ScTiO3 [R-3] was studied in r2SCAN+U, where its electron eff. mass (ab plane) equals 4.8 m_0 and its electron m* (∥ c) equals 5.2 m_0.

Within r2SCAN meta-GGA, YZr5 [Cm] is found to have a formation energy from the elements of 0.1 eV atom⁻¹.

C₉H₁₀BF₄NO₂ [#2] was studied in r2SCAN+rVV10, where its principal EFG component Vzz at the B site equals 0.37 ×10²¹ V/m², its electric field gradient asymmetry η at the boron nucleus equals 0.44, its B NQCC (absolute value) equals 0.363 MHz, its highest B NQR frequency equals 0.188 MHz, its principal EFG component Vzz at the N site equals 2.42 ×10²¹ V/m² and its electric field gradient asymmetry η at the nitrogen nucleus equals 0.46.

CaZn4Si3 [P4/mmm] was studied in r2SCAN meta-GGA, where its Zn 3d orbital occupancy per atom equals 10, its centroid of the occupied Zn 3d PDOS (EF = 0) equals -8.07 eV, its Si 3p orbital occupancy per atom equals 4.0 and its centroid of the occupied Si 3p PDOS (EF = 0) equals -3.68 eV.

Within r2SCAN meta-GGA, the 119Sn Mössbauer spectrum of Zr4Mo2Sn3C3 [C2/c] is found to have a mean IS (vs. CaSnO₃ or SnO₂) of 2.00 mm/s.

Sr2Pt3AuAl4 [P-4m2] was studied in r2SCAN meta-GGA, where its density of states at the Fermi level with spin-orbit coupling equals 0.49 per eV per atom.

Zr7Rh3 [P63mc] was studied in r2SCAN meta-GGA, where its average partial charge on zirconium by Bader partitioning equals 1.03 e and its average partial charge on rhodium by Bader partitioning equals -2.41 e.

Within r2SCAN meta-GGA, MgTiRhZn [#99] is found to have an unscreened free-carrier plasma energy ħω_p of 3.51 eV, a minimum Drude plasma frequency over polarization directions of 3.08 eV, a ħω of the lowest plasmon of 11.68 eV, a solar absorptance αs (opaque) of 46 %, a visible light transmission (VLT) through a 10 nm film of 21 % and a width of the hyperbolic frequency range of 0.00 eV.